First-principles data

According to GW (G0W0@r²SCAN), Sb4O2S2TeSe in #8 (uniaxial strain ε = +1% along [010]) has a computed band-gap energy of 1.3 eV.